First-principles data

DFT-r2SCAN run on Zr6MnGa2 (P-62m) finished: largest sphere-integrated spin magnetic moment = 2.43 μB
r2SCAN+U+rVV10 run on CsVI3 (P6_3/mmc) finished: largest sphere-integrated spin magnetic moment = 2.66 μB, total energy of the lowest non-AM ordering minus that of the lowest AM ordering = -1.1 meV per magnetic atom [measured: ordered moment = 1.64 μB (CsNiCl3 type, for V, neutron diffraction)]
DFT-r2SCAN run on Zr3Fe2Pd (P4/mmm) finished: largest sphere-integrated spin magnetic moment = 1.90 μB
r2SCAN+U run on Mg6NiCoO8 (P4/mmm) finished: largest sphere-integrated spin magnetic moment = 2.56 μB
r2SCAN+U run on K2Ni2TeO6 (C2/m) finished: largest sphere-integrated spin magnetic moment = 1.70 μB
DFT-r2SCAN run on Zr6CrIn2 (P-62m) finished: largest sphere-integrated spin magnetic moment = 2.76 μB
r2SCAN+U run on BiMnVO5 (P-1) finished: largest sphere-integrated spin magnetic moment = 4.17 μB
r2SCAN+U run on Na2FeInO4 (P2/m) finished: largest sphere-integrated spin magnetic moment = 4.04 μB